Q: What does DFT-LDA give for Si substituting for N (next to 4 In and 2 Y) in YIn3N4 (Pm-3m) (1 in 16)?
A: The lattice constant a is 4.746 Å, the mean distance from the doped site to its 6 nearest neighbours is 2.549 Å and the change in volume per atom is 4.804 %.

Task: estimate the r²SCAN+rVV10 result for a 2D sheet of CdCl₂ (cadmium chloride) (R-3m) (3 layers thick).
Answer: ionization potential 8.32 eV

Q: What does HSE06@PBE give for the thortveitite-type cadmium pyroarsenate (110) surface (slab thickness = 5.5 Å)?
A: The computed smallest direct gap is 3.991 eV.

Q: What does DFT (PBE) give for a Sb-on-Mg substitution in magnesium gallium aluminum oxide (MgGaAlO₄) (Imma) (1-in-4 replacement)?
A: The lattice constant a is 5.835 Å, the lattice constant b is 6.051 Å, the lattice constant c is 8.559 Å, the mean distance from the doped site to its 4 nearest neighbours is 2.210 Å and the change in volume per atom is 5.179 %.

Task: estimate the DFT-LDA result for ordered Cd₀.₅Hg₀.₅S (Cm).
Answer: lattice constant a 21.30 Å, lattice constant b 4.111 Å, lattice constant c 6.700 Å and β of the conventional cell 90.01 °

Task: estimate the DFT-LDA result for a (100)-oriented surface of MgAl₂ intermetallic (Cmcm) (slab thickness = 6.2 Å) (remark: doubtful: it includes the strain energy of another functional's geometry).
Answer: surface energy 1.09 J/m²

Task: estimate the DFT (PBE) result for Mn2AsPO8 (Amm2).
Answer: volume 11.7 Å³ per atom

Q: What does DFT (PBE) give for a (11-20)-oriented surface of CuInO₂ (copper indium oxide) (R3m) (slab thickness = 5.2 Å)?
A: The ionization potential is 4.53 eV.

Task: estimate the DFT (PBE) result for the Cu3Au-type PtNi₃ (111) surface (slab thickness = 8.4 Å).
Answer: mean distance to the nearest neighbour 2.542 Å, distance between the film's outermost nuclei 6.346 Å and shortest distance between two atoms 2.525 Å

Task: estimate the HSE06@PBE result for ordered Si₀.₅Sn₀.₅ (F-43m).
Answer: computed smallest direct gap 1.007 eV

Q: What does DFT (PBEsol) give for the (10-10) surface of RhCo2 (P-3m1) (6.8 Å film)?
A: The net magnetic moment is 1.42 μB per atom.

Q: What does PBE+D3(BJ) give for the (010) surface of MgZn3O4 (Amm2) (7.8 Å film) (remark: doubtful: the cell's symmetry or starting geometry may have kept it from a lower structure)?
A: The electron affinity is 5.48 eV.

Task: estimate the DFT (PBE) result for a neutral B-site vacancy (site 2 of 2) in AlBN₂ (P3m1) (biaxially strained by -2% in the (0001) plane (ordered-cell indices), supercell of 32 atoms, chemical potentials of the pure elements) (remark: doubtful: it includes the strain energy of another functional's geometry).
Answer: formation energy 6.76 eV

Q: What does DFT-LDA give for Bi substituting for Ge in Si2GeSn (P3m1) (1 in 9) (remark: doubtful: it includes the strain energy of another functional's geometry)?
A: The substitution energy is 1.20 eV.

Q: What does AM05 give for magnesium cadmium zinc sulfide (MgCd₂ZnS₄) (P3m1)?
A: The computed widest gap near the Fermi level is 1.730 eV and the computed gap between filled and empty levels is 1.730 eV.

Q: What does DFT-LDA give for a neutral O-site vacancy (next to 1 Ir and 2 Ti) in titanium iridium oxide (TiIrO₄) (Cmmm) (24-atom supercell)?
A: The density of states within about 0.4 eV of the Fermi level is 0.427 states/eV per atom.

Q: What does HSE06@PBE give for the AlB₂P₂As (11-20) surface (P3m1) (slab thickness = 8.7 Å)?
A: The electron affinity is 4.35 eV.

Task: estimate the PBEsol+D3 result for a (010)-oriented surface of magnesium zinc cadmium telluride (Mg₃ZnCd₂Te₆) (Cm) (slab thickness = 20.4 Å).
Answer: computed band gap 1.72 eV

Task: estimate the DFT (r2SCAN) result for a neutral Si-site vacancy in β-silicon nitride (28-atom supercell) (remark: doubtful).
Answer: net spin moment of the cell 4 μB

Q: What does DFT-LDA give for the tetragonal yttrium oxyfluoride (100) surface (slab thickness = 5.7 Å)?
A: The ionization potential is 4.98 eV.

Q: What does HSE06@PBE give for the ordered Rb₀.₅Na₀.₅F (110) surface (P4/mmm) (slab thickness = 10.6 Å)?
A: The computed band gap is 6.42 eV.

Task: estimate the HSE06@PBE result for the Ga₃P₂As (010) surface (Imm2) (slab thickness = 5.8 Å).
Answer: electron affinity 4.76 eV

Task: estimate the DFT (PBE) result for neutral antisite B on the P sublattice (site 2 of 4) in AlGaB₂P₄ (P3m1) (vs. pure elements, 32 atoms/cell) (remark: doubtful: it includes the strain energy of another functional's geometry).
Answer: formation energy 1.40 eV

Q: What does SevenNet-l3i5 (machine-learned potential) give for KAgBr2 (P-3m1)?
A: The elastic constant C11 is 30.19 GPa, the elastic constant C12 is 20.19 GPa, the elastic constant C13 is 17.14 GPa, the elastic constant C33 is 39.46 GPa and the elastic constant C44 is -1.76 GPa.